Simulation summary

- monoclinic YAl3N4 (Cm), interstitial sodium, chemically ordered alloy: DD-RSH-CAM closest sodium–nitrogen distance, charge state +1 2.30 Å, closest sodium–nitrogen distance, charge state 0 2.25 Å
- GaN, sodium substituting for gallium: HSE06 closest sodium–nitrogen distance, charge state -2 2.16 Å, Na dopant offset from the lattice site at q = -2 0.00 Å
- orthorhombic Ta3N5 (Cmcm), sodium substituting for tantalum, 4c Wyckoff site, 6 N neighbors, mean distance 2.08 Å: HSE06 (remark: this charge state isn't settled) closest sodium–nitrogen distance, charge state 0 2.20 Å, Na dopant offset from the lattice site at q = 0 0.10 Å, closest sodium–nitrogen distance, charge state -4 2.18 Å, Na dopant offset from the lattice site at q = -4 0.01 Å
- beta-Si3N4, sodium substituting for silicon: DD-RSH-CAM (remark: this charge state isn't settled) closest sodium–nitrogen distance, charge state -2 2.18 Å, Na dopant offset from the lattice site at q = -2 1.95 Å, closest sodium–nitrogen distance, charge state -3 2.05 Å, Na dopant offset from the lattice site at q = -3 0.13 Å
- c-BN, sodium substituting for boron: DD-RSH-CAM (remark: this charge state isn't settled) closest sodium–nitrogen distance, charge state -1 1.85 Å, Na dopant offset from the lattice site at q = -1 0.13 Å, closest sodium–nitrogen distance, charge state -2 1.87 Å, Na dopant offset from the lattice site at q = -2 0.00 Å
- monoclinic ordered Sc0.125Al0.875N (Cm), interstitial sodium, chemically ordered alloy: HSE06 (remark: this charge state isn't settled) closest sodium–nitrogen distance, charge state -1 2.15 Å
- monoclinic ordered Ga0.125Al0.875N (Cm), sodium substituting for gallium, chemically ordered alloy: HSE06 (remark: this charge state isn't settled) closest sodium–nitrogen distance, charge state +1 2.18 Å, Na dopant offset from the lattice site at q = +1 0.08 Å, closest sodium–nitrogen distance, charge state -1 2.15 Å, Na dopant offset from the lattice site at q = -1 0.03 Å, closest sodium–nitrogen distance, charge state -2 2.16 Å, Na dopant offset from the lattice site at q = -2 0.01 Å
- InN, interstitial sodium: r2SCAN closest sodium–nitrogen distance, charge state +1 2.28 Å